{"formula": "the reaction Hf(MeCp)2N* + H* → Hf(MeCp)N* + MeCpH* on Hf/N-terminated HfN(100)", "case": "MeCpH: 1-methylcyclopentadiene", "xc": "harmonic transition-state theory on r²SCAN+rVV10//rev-vdW-DF2", "remark": "the same calculation in rev-vdW-DF2 missed its lab check on barriers; an adsorbate's ring lies on the surface, and has nearly left its metal; the saddle is only one stage's, and another may be higher; the barrier may be far too high, as the path may not begin at the reactant's lowest pose; DFT didn't follow the whole path", "base-10 logarithm of the per-site forward rate constant in s⁻¹ at 200 °C and unit coverages": -10.0, "base-10 logarithm of the per-site forward rate constant in s⁻¹ at 300 °C and unit coverages": -6.0, "base-10 logarithm of the per-site forward rate constant in s⁻¹ at 400 °C and unit coverages": -3.2}
{"formula": "reaction NiCp2* → Ni(Cp)* + (Cp)* on Ni/Si-terminated NiSi(111) precovered with 7.8 Ni per nm²", "case": "1.54 nm² surface supercell", "xc": "harmonic transition-state theory on r²SCAN+rVV10//rev-vdW-DF2", "remark": "the same calculation in rev-vdW-DF2 missed its lab check on clean surfaces' barriers; an adsorbate's ring lies on the surface, and has nearly left its metal; may be too fast, as any rise to the separated fragments isn't counted", "log10 k_fwd (s⁻¹) at 200 °C": 12.2, "log10 k_fwd (s⁻¹) at 300 °C": 12.4, "log10 k_fwd (s⁻¹) at 400 °C": 12.5}
{"formula": "dissociation of adsorbed Al(CH3)2Cl into adsorbed Al(CH3)Cl and CH3 on the Al/Ni-terminated NiAl(110) surface bearing 3.7 cyclopentadienyl (Cp) per nm²", "case": "1.64 nm² surface supercell", "xc": "harmonic transition-state theory on r²SCAN+rVV10//rev-vdW-DF2", "remark": "the same calculation in rev-vdW-DF2 missed its lab check on clean surfaces' barriers; may be too fast, as any rise to the separated fragments isn't counted", "log10 k_fwd (s⁻¹) at 200 °C": -0.9, "log10 k_fwd (s⁻¹) at 300 °C": 1.1, "log10 k_fwd (s⁻¹) at 400 °C": 2.5, "log10 of the reactive sticking probability at 300 °C, assuming no blocking by the layer": -9.8}
{"formula": "reaction RhCp(CO)2* → Rh(CO)2* + (Cp)* on Rh(100)", "xc": "harmonic transition-state theory on rev-vdW-DF2", "remark": "this method missed its lab check on barriers; an adsorbate's ring lies on the surface, and has nearly left its metal", "log10 k_fwd (s⁻¹) at 200 °C": 10.1, "log10 k_fwd (s⁻¹) at 300 °C": 10.6, "log10 k_fwd (s⁻¹) at 400 °C": 11.0}
{"formula": "reaction Ru(dmbd)(CO)3* → Ru(CH3C(CH)C(CH2)CH3)(CO)3* + H* on Ru(0001) precovered with 10.1 H per nm²", "case": "1.59 nm² cell, dmbd: 2,3-dimethylbutadiene", "xc": "harmonic transition-state theory on RPBE//rev-vdW-DF2", "remark": "a ligand is bound by another atom than usual; the search may have missed a lower arrangement of the layer; may be too fast, as any rise to the separated fragments isn't counted", "log10 k_fwd (s⁻¹) at 200 °C": 7.8, "log10 k_fwd (s⁻¹) at 300 °C": 8.8, "log10 k_fwd (s⁻¹) at 400 °C": 9.5}
{"formula": "the reaction CH3OH* → CH2OH* + H* on Ir(211) precovered with 1.6 acac per nm²", "case": "1.82 nm² cell, acac: acetylacetonate", "xc": "harmonic transition-state theory on r²SCAN+rVV10//rev-vdW-DF2", "remark": "the same calculation in rev-vdW-DF2 missed its lab check on clean surfaces' barriers; the layer has a lower arrangement that the search missed; the layer rearranges into a higher form than its reference, and a lower one may exist; the search may have missed a lower arrangement of the layer", "log10 k_fwd (s⁻¹) at 200 °C": 6.1, "log10 k_fwd (s⁻¹) at 300 °C": 7.2, "log10 k_fwd (s⁻¹) at 400 °C": 7.9, "log₁₀(k_−1/s⁻¹), reverse step, per site with θ = 1 for each reacting adsorbate, T = 300 °C": 0.6}
{"formula": "dissociation of Al(N(CH3)2)3F* into Al(N(CH3)2)3* and F* on Al/Ru-terminated RuAl(110)", "xc": "harmonic transition-state theory on r²SCAN+rVV10//rev-vdW-DF2", "remark": "the same calculation in rev-vdW-DF2 missed its lab check on barriers; a much lower path may exist; the slab's lower magnetic state isn't used", "log10 k_fwd (s⁻¹) at 200 °C": 1.9, "log10 k_fwd (s⁻¹) at 300 °C": 4.1, "log10 k_fwd (s⁻¹) at 400 °C": 5.6, "log₁₀(k_−1/s⁻¹), reverse step, per site with θ = 1 for each reacting adsorbate, T = 300 °C": 6.9}
{"formula": "the reaction SiIOCH(CH3)2* → CH3CH(CH3)O* + SiI* on Si/Ti-terminated Ti5Si3(0001)", "xc": "harmonic transition-state theory on rev-vdW-DF2", "remark": "this method missed its lab check on barriers; the program warned about an electronic state; the barrier may be too low, as DFT didn't follow the whole path", "log10 k_fwd (s⁻¹) at 200 °C": 7.6, "log10 k_fwd (s⁻¹) at 300 °C": 8.6, "log10 k_fwd (s⁻¹) at 400 °C": 9.2, "log₁₀(k_−1/s⁻¹), reverse step, per site with θ = 1 for each reacting adsorbate, T = 300 °C": 1.6}